Simulation summary

| Formula | Symmetry | Functional | Real part of the dielectric constant at a wavelength of 633 nm | Imaginary dielectric function ε2(633 nm) |
|---|---|---|---|---|
| orthorhombic TiNiRhPt | #47 | DFT-r2SCAN | 13 | 52 |
| tetragonal CaZnGa2Al | #119 | DFT-r2SCAN | 11 | 22 |
| MgHfIn | P63/mmc | DFT-r2SCAN | 8.2 | 21 |
| tetragonal ScPt5Sb | #123 | DFT-r2SCAN | 7.2 | 44 |
| monoclinic Y4Ni2In5 | #10 | DFT-r2SCAN | -3.8 | 15 |
| monoclinic Ti4GeSi3 | #11 | DFT-r2SCAN | 1.0 | 19 |
| orthorhombic Y2Pd2Sn | #65 | DFT-r2SCAN | 0.81 | 15 |
| La2IrZn16 | R3m | DFT-r2SCAN | -6.9 | 25 |
| tetragonal Ti2PtZn | #139 | DFT-r2SCAN | -4.1 | 14 |
| MgGa4Al | C2/m | DFT-r2SCAN | -33 | 26 |
| tetragonal MgCoZn2 | #139 | DFT-r2SCAN | 8.3 | 27 |
| tetragonal BaSrCa2Ni | #123 | DFT-r2SCAN | -3.9 | 9.4 |
| BaSrZn | I4mm | DFT-r2SCAN | -8.7 | 12 |
| hexagonal Ti3SnB | #194 | DFT-r2SCAN | 3.3 | 14 |
| orthorhombic Ba5SrMg6 | #71 | DFT-r2SCAN | -1.9 | 13 |
| orthorhombic CaRu2GeC | #63 | DFT-r2SCAN | 0.20 | 13 |
| Sr2Cu4AlSi | P-3m1 | DFT-r2SCAN | -8.5 | 11 |
| tetragonal Dy2Pd2Cd | #127 | DFT-r2SCAN | -4.7 | 12 |
| orthorhombic BaSrGaGe | #38 | DFT-r2SCAN | 8.1 | 14 |
| orthorhombic La2Ni2ZnGa3 | #65 | DFT-r2SCAN | -1.8 | 16 |
| Ba2MgAg6Zn | C2/m | DFT-r2SCAN | -13 | 13 |
| CaNi2As2 | P-3m1 | DFT-r2SCAN | -7.0 | 11 |
| cubic NbWMoCr | #216 | DFT-r2SCAN | 3.5 | 26 |
| orthorhombic Pd2Pt5Sn | #55 | DFT-r2SCAN | -13 | 22 |
| orthorhombic Sr3Rh2Zn9 | #71 | DFT-r2SCAN | -9.7 | 15 |
| LaTi2Pt2 | I4/mmm | DFT-r2SCAN | -4.1 | 22 |
| tetragonal SrAu2ZnSi | #119 | DFT-r2SCAN | -2.8 | 23 |
| cubic TbTe (terbium monotelluride) | #225 | r²SCAN+rVV10 | -2.3 | 3.0 |
| NiAu6Zn | P4/mmm | DFT-r2SCAN | -13 | 12 |
| cubic HfTiIrCu | #216 | DFT-r2SCAN | -5.7 | 12 |
| rhombohedral ZrAg2Zn9 | #166 | DFT-r2SCAN | 2.1 | 27 |
| Pt5AuZn2 | Pbam | DFT-r2SCAN | -3.0 | 33 |